First-principles data

Ge1 Mg1 O4 Zn1 (Imma) by r2SCAN meta-GGA -> min. optical phonon freq. at Γ (imag. as negative) 151.2 1/cm, isotropic average of the lattice thermal conductivity tensor at 300 K 17.67 W/mK, κ_l,avg (300 K, no isotope scattering) 18.18 W/mK
Hf1 O3 Sr1 (R3c), lattice parameters set to CaHfO₃ values by r2SCAN meta-GGA -> min. optical phonon freq. at Γ (imag. as negative) -82.54 1/cm, average high-frequency dielectric constant 4.093, zero-frequency electronic refractive index (directional average) 2.023, birefringence n_∥ − n_⊥ relative to the optic axis -0.001